Compound  Space group  Method  Remark  Result
cubic Sc<sub>6</sub>In<sub>2</sub>N  Fm-3m, no. 225  r²SCAN+rVV10  the magnetic order is undecided  largest site-resolved magnetic moment 0.16 μ_B; saturation magnetisation μ_0M_s 0.14 T; absolute value of the spin polarization at E<sub>F</sub> 33 %; E(lowest non-FM order) − E(FM) 3 meV per magnetic atom
tetragonal CaCdSe<sub>2</sub>  P-4m2, no. 115  r²SCAN+rVV10  -  E<sub>form</sub> -1.33 eV per atom
orthorhombic Ca<sub>3</sub>PbSe<sub>4</sub>  Pmmm, no. 47  G0W0 with spin-orbit coupling  -  theoretical band gap E<sub>g</sub> 2.41 eV
monoclinic Cu<sub>2</sub>MgSiSe<sub>3</sub>S  Cm, no. 8  r²SCAN+rVV10  -  atomic volume 20.8 Å3/atom
monoclinic Sc<sub>8</sub>OsPt<sub>2</sub>  C2/m, no. 12  HSE06  -  theoretical band gap E<sub>g</sub> 0.00 eV
orthorhombic Cd<sub>3</sub>Zn<sub>2</sub>TeSe<sub>4</sub>  Imm2, no. 44  HSE06  -  theoretical lowest direct bandgap 1.26 eV
trigonal MgHg<sub>2</sub>Te<sub>3</sub>  P3m1, no. 156  r²SCAN  -  electronic dielectric permittivity ε<sub>el</sub> (r2SCAN meta-GGA) 10.80
ZnSe  -  HSE06's gap, shifted by Allen-Heine-Cardona theory (r²SCAN) and a learned potential's expansion (of a structure that only it relaxed)  -  band gap energy E<sub>g</sub> at T = 300 K (phonons calculated with r2SCAN) 2.25 eV